{"compound": "Rb2AlS2I", "space_group": "Cccm, #66", "method": "HSEsol", "theoretical least direct gap [eV]": 4.54, "density [g/cm³]": 3.32, "energy above competing phases [meV/atom]": 52}
{"compound": "TiTaAl", "space_group": "P6_3/mmc, #194", "method": "DFT-r2SCAN", "volume [Å³ per atom]": 16.6}
{"compound": "LiCuNbO4", "space_group": "C2/c", "method": "r2SCAN+D4", "density [g/cm³]": 4.82, "energy above competing phases [meV/atom]": 86}
{"compound": "SrMnAsF", "space_group": "P4/nmm, #129", "method": "DFT-r2SCAN", "volume [Å³ per atom]": 19.4}